Calculations on an O atom (bonded to 1 In, 2 Ga and 1 Zn at 1.91 to 2.25 Å) in InGaZnO$_{4}$ in a low-density amorphous state at 4.75 g/cm³ (defect-free, quenched sample 7) with LAK on r²SCAN geometries (remark: such values missed their lab check; a learned potential made the glass) yield a C_Q(¹⁷O) of -3.24 MHz.